Compound	System	Method	Remark	Result
pristine Cu(111)	reaction MoCl5 → MoCl5* (between the inhibitors) at a full inhibitor layer of acetic acid (bound by AcOH → C2H3O2* + ½ H2; 6.7 per nm²), less one molecule per cell,, 1.48 nm² cell	r2SCAN+rVV10	not checked against measurements; the inhibitors move aside, over an unknown barrier; the top may be a constrained point on the way into the layer	transition-state energy relative to the separated reactants -1.36 eV
bare Ru(0001)	reaction Hf(NMe2)4 → Hf(NMe2)3* + NMe2* (Hf(NMe2)4 = tetrakis(dimethylamido)hafnium) at a full inhibitor layer of ethanol (bound by EtOH → C2H5O* + ½ H2; 5.7 per nm²), 1.57 nm² cell	rev-vdW-DF2//r2SCAN+rVV10	not checked against measurements; from a constrained structure, not a true saddle; the inhibitors move aside, over an unknown barrier	transition-state energy relative to the separated reactants 2.40 eV; transition-state energy relative to the adsorbed state 2.95 eV; TS energy on the inhibited surface relative to that on the uninhibited surface, each at its best site 4.96 eV